First-principles data

Within r2SCAN+rVV10, InZnAgTe3 (Cm) is found to have a shear modulus of 16 GPa and a Young's modulus E of 44 GPa.

scheelite-type SrMoO4 (I41/a) was studied in G0W0 from r2SCAN, where its theoretical G₀W₀ quasiparticle band gap equals 6.20 eV.

the Ga6Ru5Mg (100) surface (Immm) was studied in RPBE, where its H adsorption energy (RPBE) equals -0.435 eV, its ΔE_ads(CO) at the RPBE level equals -2.17 eV and its RPBE adsorption energy of H relative to that of CO equals 1.74 eV.

Within r²SCAN, the point defect O_i in RuNb2B2 (P4/mnc) (remark: in a cell of 20 atoms) is found to have an E_bind (single O interstitial) of 1.40 eV and a volume occupied by a single inserted O atom of 5.6 Å3.